Calculated properties

According to r2SCAN+rVV10, the reaction Ru(acac)2(CO)2 → RuC12H14O6* (in which the surface's O-H bond parts; Ru(acac)2(CO)2 = bis(acetylacetonato)dicarbonylruthenium) on w-CoO(0001) with a bridging OH density of 5.7 × 10¹⁴ cm⁻² (Co native oxide model) (simulation cell cross-section 1.40 nm²) (remark: this method missed its lab check on barriers; a lower, reacted state exists) has an ETS − EIS, with the adsorbed state as initial state (IS) of 0.96 eV.